DFT results

a-InGaZnO₄ (cooling rate 270 K/ps), Ga atom (bonded to 4 O; 3.18 Å from the defect) at interstitial H (charge -1; as H on metal; nearest metals Ga at 1.6 Å, Zn at 2.5 Å, Zn at 2.8 Å, Ga at 3.1 Å and Ga at 3.2 Å)
functional: LAK on r2SCAN geometries
remark: such values missed their lab check; a learned potential made the glass; usually not the lowest form at this charge
quadrupole coupling C_Q of ⁷¹Ga: -24.3 MHz